At the RPBE//rev-vdW-DF2 level, MoOF4 adsorbed on Mo(110) with an Zn precoverage of 14.3 nm⁻² (cell cross-section 1.12 nm^2) (remark: the same calculation in rev-vdW-DF2 missed its lab check on clean surfaces; it may split as it lands; it binds differently on the clean surface) shows a shift in adsorption energy vs. the clean surface (positive if weaker) of 1.71 eV. At the RPBE//rev-vdW-DF2 level, NH2 on ruthenium(0001) with a Me-amd precoverage of 3.1 per nm² (1.59 nm² cell, Me-amd: N,N'-dimethylacetamidinate) (remark: the same calculation in rev-vdW-DF2 missed its lab check on clean surfaces; the clean surface's cell may differ in width) shows a shift in adsorption energy vs. the clean surface (positive if weaker) of 0.46 eV. At the rev-vdW-DF2 level, HCO on the Rh(211) surface at a hexafluoroacetylacetonate precoverage of 1.7 nm⁻² (1.78 nm² cell, hfac: hexafluoroacetylacetonate) (remark: this method missed its lab check on clean surfaces; the layer has a lower arrangement that the search missed; the search may have missed a lower arrangement of the layer; the clean surface's cell may differ in width) shows a shift in adsorption energy vs. the clean surface (positive if weaker) of -0.05 eV.